Calculated properties

r2SCAN meta-GGA gives triclinic Ta3NiBi12O28 (P1, No. 1) a shear modulus of 53 GPa and a Young's modulus of 136 GPa.
r2SCAN meta-GGA predicts that rhombohedral LuLaO2 (R-3m, No. 166) has a formation energy of -3.1 eV atom⁻¹.